DFT results

- GeLu₂MgO₆ [R3, rhombohedral], biaxially strained by -2.4% in the (0001) plane: r2SCAN+SOC strain energy Es 16.55 meV atom⁻¹, average in-plane stress (tensile positive) -10.19 GPa